Simulation summary

compound & system & functional & separation in the product of the bromine and hydrogen atoms whose bond was cleaved [Å] & MBO of the broken Br–H bond in the product & interatomic distance R(Rh-Br) of the newly created bond in the product [Å] & BO_Mayer(Rh–Br) of the new bond in the product & interatomic distance R(Rh-H) of the newly created bond in the product [Å] & BO_Mayer(Rh–H) of the new bond in the product \\
\hline
the gas-phase oxidative addition Rh(acac) + HBr → RhH(acac)Br & acac: acetylacetonate & ωB97X-D3(BJ) & 2.79 & 0.03 & 2.38 & 0.96 & 1.49 & 0.96 \\